| crystal | system | theory | lowest Wiberg bond order from Hf to the ligand's phosphoryl O | highest Wiberg bond order from Hf to the ligand's phosphoryl O | Wiberg bond order from Hf to hydroxide | lowest Wiberg bond order from Hf to water | highest Wiberg bond order from Hf to water |
|---|---|---|---|---|---|---|---|
| [Hf(C2H5O7P2)(OH)(H2O)3] in water | pentagonal bipyramidal, singlet, ligand bound by 3 phosphoryl O, protonated at alcohol O and phosphoryl O; ligand, in any protonation state: 1-hydroxyethane-1,1-diphosphonate | ωB97M-V/SMD//B3LYP-D4 with no outer waters | 0.47 | 0.52 | 1.01 | 0.36 | 0.37 |